Computed values

1. [Ba(H2O)9]²⁺ in aqueous solution, tricapped trigonal prismatic, singlet: B3LYP-D4/C-PCM with no outer waters minimum Ba–O(H2O) bond distance 2.837 angstrom, longest Ba–O(aqua) distance 2.857 angstrom